DFT results

According to HSE06, Be-Hf co-doped wurtzite AlN with 16.7% Be and 16.7% Hf on the cation sites (no applied stress, one SQS realization with cell contents Al32Be8Hf8N48, uniformly poled (one domain)) (remark: not checked against measurements) has an elastic stiffness constant C11 of 309 GPa, an elastic stiffness constant C12 of 137 GPa, an elastic stiffness constant C13 of 130 GPa, an elastic stiffness constant C33 of 266 GPa and an elastic stiffness constant C44 of 111 GPa.

At the LDA level, wz-GaN with a cation-site In concentration of 16.7% ((0001) monodomain film, in-plane biaxial strain +2%, a single quasi-random Ga40In8N48 configuration) (remark: not checked against measurements) shows an elastic stiffness constant C11 of 303 GPa, an elastic stiffness constant C12 of 105 GPa, an elastic stiffness constant C13 of 93 GPa, an elastic stiffness constant C33 of 329 GPa and an elastic stiffness constant C44 of 89 GPa.

According to LDA, wz-Al0.75Sc0.25N with a cation-site Ga concentration of 16.7% ((0001) monodomain film, in-plane biaxial strain -1%, a single quasi-random Al28Sc12Ga8N48 configuration) (remark: not checked against measurements) has an elastic stiffness constant C11 of 331 GPa, an elastic stiffness constant C12 of 161 GPa, an elastic stiffness constant C13 of 136 GPa, an elastic stiffness constant C33 of 274 GPa and an elastic stiffness constant C44 of 90 GPa.

At the r²SCAN level, wz-Al0.67Sc0.33N with a cation-site Y concentration of 8.33% ((0001) monodomain film, in-plane biaxial strain +2%, a single quasi-random Al28Sc16Y4N48 configuration) (remark: not checked against measurements) shows an elastic stiffness constant C11 of 264 GPa, an elastic stiffness constant C12 of 135 GPa, an elastic stiffness constant C13 of 127 GPa, an elastic stiffness constant C33 of 158 GPa and an elastic stiffness constant C44 of 110 GPa.

At the r2SCAN+rVV10 level, wz-BeO with a cation-site Mg concentration of 16.7% (no applied stress, one SQS realization with cell contents Be40Mg8O48, uniformly poled (one domain)) (remark: not checked against measurements) shows an elastic stiffness constant C11 of 370 GPa, an elastic stiffness constant C12 of 132 GPa, an elastic stiffness constant C13 of 113 GPa, an elastic stiffness constant C33 of 361 GPa and an elastic stiffness constant C44 of 118 GPa.

At the HSE06 level, polar orthorhombic (Pca21) HfO2 with Be on 6.25% of the cation sites and compensating vacancies on 3.12% of the O sites (stress-free, one quasi-random Hf30Be2O62 cell, single domain, axis 1 the long one and 3 along the polarization as counted from fluorite) (remark: not checked against measurements) shows an elastic stiffness constant C11 of 314 GPa, an elastic stiffness constant C22 of 379 GPa, an elastic stiffness constant C33 of 387 GPa, an elastic stiffness constant C23 of 125 GPa, an elastic stiffness constant C13 of 95 GPa and an elastic stiffness constant C12 of 119 GPa.

At the r²SCAN level, substoichiometric polar Pca2_1 Hf0.5Zr0.5O2 with uncompensated oxygen vacancies occupying 3.12% of the O sublattice (ε_biax = -2%, (111) film, one Hf16Zr16O62 SQS, monodomain, axes: 1 long, 3 along P (P = 0 in fluorite)) (remark: not checked against measurements) shows an elastic stiffness constant C11 of 413 GPa, an elastic stiffness constant C22 of 400 GPa, an elastic stiffness constant C33 of 357 GPa, an elastic stiffness constant C23 of 131 GPa, an elastic stiffness constant C13 of 128 GPa and an elastic stiffness constant C12 of 173 GPa.

According to PBEsol, polar orthorhombic (Pca21) Hf0.5Zr0.5O2 with Mg on 6.25% of the cation sites and compensating vacancies on 3.12% of the O sites ((111) film at +2% biaxial strain, one quasi-random Hf15Zr15Mg2O62 cell, single domain, axis 1 the long one and 3 along the polarization as counted from fluorite) (remark: not checked against measurements) has an elastic stiffness constant C11 of 278 GPa, an elastic stiffness constant C22 of 349 GPa, an elastic stiffness constant C33 of 358 GPa, an elastic stiffness constant C23 of 114 GPa, an elastic stiffness constant C13 of 82 GPa and an elastic stiffness constant C12 of 102 GPa.

According to LDA, HfO2:(Ta,N) in the polar Pca2₁ phase, 3.12% cation-site Ta and 1.56% anion-site N (zero external stress, one Hf31TaO63N SQS supercell, one domain, index 1 for the long axis and 3 for the polar axis, pointing along P relative to fluorite) (remark: not checked against measurements) has an elastic stiffness constant C11 of 433 GPa, an elastic stiffness constant C22 of 421 GPa, an elastic stiffness constant C33 of 409 GPa, an elastic stiffness constant C23 of 142 GPa, an elastic stiffness constant C13 of 136 GPa and an elastic stiffness constant C12 of 172 GPa.

At the r²SCAN level, polar orthorhombic ZrO2 (space group 29) with cation-site Sr at 6.25% and compensating O vacancies on 3.12% of the O sublattice (ε_biax = +2%, (001) film, one Zr30Sr2O62 SQS, monodomain, axes: 1 long, 3 along P (P = 0 in fluorite)) (remark: not checked against measurements) shows an elastic stiffness constant C11 of 193 GPa, an elastic stiffness constant C22 of 305 GPa, an elastic stiffness constant C33 of 311 GPa, an elastic stiffness constant C23 of 91 GPa, an elastic stiffness constant C13 of 60 GPa and an elastic stiffness constant C12 of 52 GPa.

According to HSE06, polar orthorhombic (Pca21) ZrO2 with Sc on 12.5% of the cation sites and compensating vacancies on 3.12% of the O sites (stress-free, one quasi-random Zr28Sc4O62 cell, single domain, axis 1 the long one and 3 along the polarization as counted from fluorite) (remark: not checked against measurements; the polar phase is strongly distorted) has an elastic stiffness constant C11 of 304 GPa, an elastic stiffness constant C22 of 393 GPa, an elastic stiffness constant C33 of 403 GPa, an elastic stiffness constant C23 of 129 GPa, an elastic stiffness constant C13 of 90 GPa and an elastic stiffness constant C12 of 121 GPa.

According to r²SCAN, wurtzite AlN with Li on 8.33% of the cation sites and Ta on 8.33% of the cation sites (stress-free, one quasi-random Al40Li4Ta4N48 cell, single domain) (remark: not checked against measurements) has an elastic stiffness constant C11 of 339 GPa, an elastic stiffness constant C12 of 133 GPa, an elastic stiffness constant C13 of 106 GPa, an elastic stiffness constant C33 of 247 GPa and an elastic stiffness constant C44 of 107 GPa.

At the r²SCAN level, polar orthorhombic (space group No. 29) ZrO2 co-substituted with Al (12.5% of cation sites) and Ti (6.25% of cation sites) plus compensating O-site vacancies (3.12% of O sites) (zero external stress, one Zr26Al4Ti2O62 SQS supercell, one domain, index 1 for the long axis and 3 for the polar axis, pointing along P relative to fluorite) (remark: not checked against measurements) shows an elastic stiffness constant C11 of 240 GPa, an elastic stiffness constant C22 of 329 GPa, an elastic stiffness constant C33 of 307 GPa, an elastic stiffness constant C23 of 111 GPa, an elastic stiffness constant C13 of 51 GPa and an elastic stiffness constant C12 of 103 GPa.

According to r²SCAN, polar orthorhombic ZrO2 (space group 29) with cation-site Al at 6.25% and compensating O vacancies on 1.56% of the O sublattice (zero external stress, one Zr30Al2O63 SQS supercell, one domain, index 1 for the long axis and 3 for the polar axis, pointing along P relative to fluorite) (remark: not checked against measurements) has an elastic stiffness constant C11 of 299 GPa, an elastic stiffness constant C22 of 380 GPa, an elastic stiffness constant C33 of 391 GPa, an elastic stiffness constant C23 of 132 GPa, an elastic stiffness constant C13 of 93 GPa and an elastic stiffness constant C12 of 119 GPa.

At the PBEsol level, wurtzite GaN with Li on 2.08% of the cation sites and Si on 4.17% of the cation sites (stress-free, one quasi-random Ga45Si2LiN48 cell, single domain) (remark: not checked against measurements) shows an elastic stiffness constant C11 of 339 GPa, an elastic stiffness constant C12 of 125 GPa, an elastic stiffness constant C13 of 91 GPa, an elastic stiffness constant C33 of 374 GPa and an elastic stiffness constant C44 of 91 GPa.

At the r2SCAN+rVV10 level, wurtzite AlN with Mg on 16.7% of the cation sites and Ti on 16.7% of the cation sites ((0001) film at -3% biaxial strain, one quasi-random Al32Mg8Ti8N48 cell, single domain) (remark: not checked against measurements) shows an elastic stiffness constant C11 of 372 GPa, an elastic stiffness constant C12 of 171 GPa, an elastic stiffness constant C13 of 126 GPa, an elastic stiffness constant C33 of 348 GPa and an elastic stiffness constant C44 of 85 GPa.

According to LDA, wz-GaN with a cation-site Lu concentration of 16.7% ((0001) monodomain film, in-plane biaxial strain +3%, a single quasi-random Ga40Lu8N48 configuration) (remark: not checked against measurements) has an elastic stiffness constant C11 of 269 GPa, an elastic stiffness constant C12 of 106 GPa, an elastic stiffness constant C13 of 105 GPa, an elastic stiffness constant C33 of 246 GPa and an elastic stiffness constant C44 of 89 GPa.

According to r²SCAN, Sn-doped, O-deficient polar orthorhombic Pca2_1 Hf0.5Zr0.5O2 with Sn on 6.25% of cation sites and uncompensated vacancies on 3.12% of O sites (zero external stress, one Hf15Zr15Sn2O62 SQS supercell, one domain, index 1 for the long axis and 3 for the polar axis, pointing along P relative to fluorite) (remark: not checked against measurements) has an elastic stiffness constant C11 of 326 GPa, an elastic stiffness constant C22 of 354 GPa, an elastic stiffness constant C33 of 357 GPa, an elastic stiffness constant C23 of 117 GPa, an elastic stiffness constant C13 of 92 GPa and an elastic stiffness constant C12 of 115 GPa.

At the r2SCAN+rVV10 level, polar orthorhombic HfO2 (space group 29) with cation-site Ba at 3.12% and compensating O vacancies on 1.56% of the O sublattice (ε_biax = -2%, (111) film, one Hf31BaO63 SQS, monodomain, axes: 1 long, 3 along P (P = 0 in fluorite)) (remark: not checked against measurements) shows an elastic stiffness constant C11 of 435 GPa, an elastic stiffness constant C22 of 390 GPa, an elastic stiffness constant C33 of 378 GPa, an elastic stiffness constant C23 of 129 GPa, an elastic stiffness constant C13 of 134 GPa and an elastic stiffness constant C12 of 172 GPa.

At the HSE06 level, polar Pca2₁ HfO2 with cation-site fractions of 3.12% Si and 3.12% Ti (zero external stress, one Hf30SiTiO64 SQS supercell, one domain, index 1 for the long axis and 3 for the polar axis, pointing along P relative to fluorite) (remark: not checked against measurements) shows an elastic stiffness constant C11 of 273 GPa, an elastic stiffness constant C22 of 394 GPa, an elastic stiffness constant C33 of 389 GPa, an elastic stiffness constant C23 of 126 GPa, an elastic stiffness constant C13 of 66 GPa and an elastic stiffness constant C12 of 106 GPa.

At the HSE06 level, wurtzite ZnO with La on 8.33% of the cation sites and compensating vacancies on 4.17% of the cation sites (stress-free, one quasi-random Zn42La4O48 cell, single domain) (remark: not checked against measurements) shows an elastic stiffness constant C11 of 179 GPa, an elastic stiffness constant C12 of 99 GPa, an elastic stiffness constant C13 of 89 GPa, an elastic stiffness constant C33 of 200 GPa and an elastic stiffness constant C44 of 34 GPa.

At the LDA level, wz-Al0.67Sc0.33N with a cation-site La concentration of 2.08% (no applied stress, one SQS realization with cell contents Al31Sc16LaN48, uniformly poled (one domain)) (remark: not checked against measurements) shows an elastic stiffness constant C11 of 296 GPa, an elastic stiffness constant C12 of 154 GPa, an elastic stiffness constant C13 of 139 GPa, an elastic stiffness constant C33 of 194 GPa and an elastic stiffness constant C44 of 96 GPa.

At the PBEsol level, wz-ZnS with a cation-site Cd concentration of 25% (no applied stress, one SQS realization with cell contents Zn36Cd12S48, uniformly poled (one domain)) (remark: not checked against measurements) shows an elastic stiffness constant C11 of 113 GPa, an elastic stiffness constant C12 of 57 GPa, an elastic stiffness constant C13 of 47 GPa, an elastic stiffness constant C33 of 132 GPa and an elastic stiffness constant C44 of 24 GPa.

At the LDA level, polar orthorhombic ZrO2 with Ti substituting for 6.25% of the cations (ε_biax = -1%, (111) film, one Zr30Ti2O64 SQS, monodomain, axes: 1 long, 3 along P (P = 0 in fluorite)) (remark: not checked against measurements) shows an elastic stiffness constant C11 of 416 GPa, an elastic stiffness constant C22 of 394 GPa, an elastic stiffness constant C33 of 366 GPa, an elastic stiffness constant C23 of 132 GPa, an elastic stiffness constant C13 of 131 GPa and an elastic stiffness constant C12 of 174 GPa.